Compound, Space group, Method, Result
MgTaPt6, P4/mmm, r2SCAN, Ta 5d partial density of states at the Fermi level per eV per Ta atom 0.19; Pt 5d partial density of states at the Fermi level per eV per Pt atom 0.54
Sc2Ni3B6, Cmmm, r2SCAN, Sc 3d partial density of states at the Fermi level per eV per Sc atom 0.57; Ni 3d partial density of states at the Fermi level per eV per Ni atom 0.66; B 2p partial density of states at the Fermi level per eV per B atom 0.18
CaMgZn, P4/nmm, r2SCAN, Ca 3d partial density of states at the Fermi level per eV per Ca atom 0.64; Zn 3d partial density of states at the Fermi level per eV per Zn atom 0.004
TaVS, P21/c, r2SCAN, Ta 5d partial density of states at the Fermi level per eV per Ta atom 0.49; V 3d partial density of states at the Fermi level per eV per V atom 0.92; S 3p partial density of states at the Fermi level per eV per S atom 0.037
ordered YIr2Sn0.5Ge1.5, P-4m2, r2SCAN, Y 4d partial density of states at the Fermi level per eV per Y atom 0.59; Ir 5d partial density of states at the Fermi level per eV per Ir atom 0.41; Sn 5s partial density of states at the Fermi level per eV per Sn atom 0.023; Sn 5p partial density of states at the Fermi level per eV per Sn atom 0.37; Ge 4s partial density of states at the Fermi level per eV per Ge atom 0.031; Ge 4p partial density of states at the Fermi level per eV per Ge atom 0.29
Sc2Ni4GaGe3, P-4m2, r2SCAN, Sc 3d partial density of states at the Fermi level per eV per Sc atom 0.74; Ni 3d partial density of states at the Fermi level per eV per Ni atom 0.57; Ga 4s partial density of states at the Fermi level per eV per Ga atom 0.032; Ga 4p partial density of states at the Fermi level per eV per Ga atom 0.28; Ge 4s partial density of states at the Fermi level per eV per Ge atom 0.026; Ge 4p partial density of states at the Fermi level per eV per Ge atom 0.35
Pd15PtZn4, P4/mmm, r2SCAN, Pd 4d partial density of states at the Fermi level per eV per Pd atom 1.27; Pt 5d partial density of states at the Fermi level per eV per Pt atom 1.74; Zn 3d partial density of states at the Fermi level per eV per Zn atom 0.016
MgMo2Ir3, P4/mmm, r2SCAN, Mo 4d partial density of states at the Fermi level per eV per Mo atom 0.75; Ir 5d partial density of states at the Fermi level per eV per Ir atom 0.51